First-principles data

- Ca2InNbO6 (space group P21/c): revPBE+D3 formation energy -2.6 eV/atom
- strontium peroxide (space group I4/mmm, no. 139): PBE0 formation energy -1.9 eV/atom [lab value: formation enthalpy -633.5 kJ/mol, or -2.189 eV/atom (tetragonal, 298 K)]